First-principles data

According to ωB97X-D3(BJ), gaseous Ti(NEt2)4 (name: tetrakis(diethylamido)titanium) has a zero-point vibrational energy of 15.224 eV.
According to ωB97X-D3(BJ), gaseous Y(NCO)3⁺ (doublet, cation of: tris(isocyanato)yttrium) has a zero-point vibrational energy of 1.047 eV.
At the ωB97X-D3(BJ) level, gaseous MnEt(CO)4⁺ (doublet, cation of: tetracarbonyl(ethyl)manganese) shows a zero-point vibrational energy of 2.696 eV.
According to ωB97X-D3(BJ), gaseous Zn(dmp)2⁺ (doublet, cation of: bis(3-dimethylaminopropyl)zinc) has a zero-point vibrational energy of 9.189 eV.
At the ωB97X-D3(BJ) level, gaseous CuF(hfac) (name: fluoro(hexafluoroacetylacetonato)copper) shows a zero-point vibrational energy of 1.913 eV.
At the ωB97X-D3(BJ) level, gaseous Hf(SiCl3)(NMe2)3 (name: tris(dimethylamido)(trichlorosilyl)hafnium) shows a zero-point vibrational energy of 6.880 eV.
According to ωB97X-D3(BJ), gaseous Mg(OiPr)2⁺ (doublet, cation of: diisopropoxomagnesium) has a zero-point vibrational energy of 5.287 eV.
According to ωB97X-D3(BJ), gaseous Y(NMe2)2(OH)⁻ (doublet, anion of: bis(dimethylamido)(hydroxo)yttrium) has a zero-point vibrational energy of 4.689 eV.
At the ωB97X-D3(BJ) level, gaseous SbH2(NHtBu)⁺ (doublet, cation of: (tert-butylamido)dihydridoantimony) (remark: the ion is at best metastable) shows a zero-point vibrational energy of 4.138 eV.
At the ωB97X-D3(BJ) level, gaseous Co(acac)(C2H4)⁺ (quartet, cation of: (acetylacetonato)(ethylene)cobalt) shows a zero-point vibrational energy of 4.551 eV.
At the ωB97X-D3(BJ) level, gaseous NbCl4(NHtBu) (name: (tert-butylamido)tetrachloroniobium) shows a zero-point vibrational energy of 3.929 eV.
According to ωB97X-D3(BJ), gaseous SeH(NEt2)⁻ (doublet, in loosely held pieces, anion of: (diethylamido)hydridoselenium) has a zero-point vibrational energy of 3.853 eV.
At the ωB97X-D3(BJ) level, gaseous NbCl5(py)⁺ (doublet, cation of: pentachloro(pyridine)niobium) shows a zero-point vibrational energy of 2.706 eV.
At the ωB97X-D3(BJ) level, gaseous Hf(GeH3)(NMe2)3⁻ (doublet, anion of: tris(dimethylamido)(germyl)hafnium) (remark: the ion is at best metastable) shows a zero-point vibrational energy of 7.179 eV.
According to ωB97X-D3(BJ), gaseous PtCl2(cod)⁻ (doublet, anion of: dichloro(1,5-cyclooctadiene)platinum) has a zero-point vibrational energy of 5.034 eV.
According to ωB97X-D3(BJ), gaseous AsMe2(tBu) (name: (tert-butyl)dimethylarsine) has a zero-point vibrational energy of 5.364 eV.
At the ωB97X-D3(BJ) level, gaseous Pd(NH2)(hfac)⁺ (doublet, cation of: amido(hexafluoroacetylacetonato)palladium) shows a zero-point vibrational energy of 2.549 eV.
At the ωB97X-D3(BJ) level, gaseous SiF3(iPr-amd) (name: (N,N'-diisopropylacetamidinato)trifluorosilane) shows a zero-point vibrational energy of 6.995 eV.
At the ωB97X-D3(BJ) level, gaseous GeH3(hmds)⁻ (doublet, anion of: (bis(trimethylsilyl)amino)germane) (remark: the ion is at best metastable) shows a zero-point vibrational energy of 6.775 eV.
According to ωB97X-D3(BJ), gaseous ScCl2(NHtBu) (name: (tert-butylamido)dichloroscandium) has a zero-point vibrational energy of 3.833 eV.
At the ωB97X-D3(BJ) level, gaseous In(OH)(Me-amd)2 (name: bis(N,N'-dimethylacetamidinato)(hydroxo)indium) shows a zero-point vibrational energy of 7.522 eV.